We ran r²SCAN + Landauer transport on O in bcc Mo (at the Σ7 (321)[-111] STGB) (at interstitial sites, 2.69 atoms nm⁻² of solute) (remark: this method missed its lab check on pure metals' clean boundaries; may not be converged) and found that its specific resistance added to the clean boundary's is 0.15 fΩ m², its specific resistance is 0.916 fΩ m², its mean electron reflection probability is 52.2 % and its Landauer conductance per area is 0.5694 ×10¹⁵ S/m².
When B at the Σ5 [001] symmetric tilt grain boundary with (310) boundary plane in fcc Cu (at interstitial sites, 4.95 atoms nm⁻² of solute) is calculated with PBEsol + Landauer transport (remark: the same calculation in r2SCAN missed its lab check on pure metals' clean boundaries; may not be converged), the specific resistance added to the clean boundary's is 0.224 fΩ m², the specific resistance is 0.375 fΩ m², the mean electron reflection probability is 30.1 % and the Landauer conductance per area is 0.8021 ×10¹⁵ S/m².
When the CsCl-type NiAl Σ3 (112)[1-10] symmetric tilt boundary with interstitial B (boundary loaded with 1.24 solute atoms per nm²) is calculated with LAK + Landauer transport (remark: the same calculation in r2SCAN missed its lab check on pure metals' clean boundaries; may not be converged), the specific resistance added to the clean boundary's is 0.104 fΩ m², the specific resistance is 0.410 fΩ m², the mean electron reflection probability is 30.0 % and the Landauer conductance per area is 0.7317 ×10¹⁵ S/m².
We ran LAK + Landauer transport on interstitial O at the asymmetric 53° grain boundary (12 -10 -2 3)/(-4 -6 10 13) in hcp Ru (site ranked 100 of 161 from the most stable by a learned potential, 0.77 solute atoms per nm²) (remark: the same calculation in r2SCAN missed its lab check on pure metals' clean boundaries) and found that its specific resistance added to the clean boundary's is 0.067 fΩ m², its specific resistance is 0.863 fΩ m², its mean electron reflection probability (incident from the (12 -10 -2 3) grain) is 54.4 %, its mean electron reflection probability (incident from the (-4 -6 10 13) grain) is 61.2 % and its Landauer conductance per area is 0.6701 ×10¹⁵ S/m².
We ran r²SCAN + Landauer transport on Co at the Σ5 [001] symmetric tilt grain boundary with (310) boundary plane in fcc Rh (substitutional at Rh site, 1.09 solute atoms/nm²) (remark: this method missed its lab check on pure metals' clean boundaries; what a magnetic solute adds depends strongly on the functional; may not be converged) and found that its specific resistance added to the clean boundary's is 0.009 fΩ m², its specific resistance is 0.534 fΩ m², its mean electron reflection probability is 55.8 % and its Landauer conductance per area is 1.045 ×10¹⁵ S/m².